First-principles data

Compound & Symmetry & Functional & Remark & Lowest Γ-point phonon frequency excluding acoustic modes (imaginary reported as negative) [1/cm] \\
\hline
tetragonal LiBiO$_{2}$ & P4mm & r2SCAN+D4 & doubtful & 239.1 \\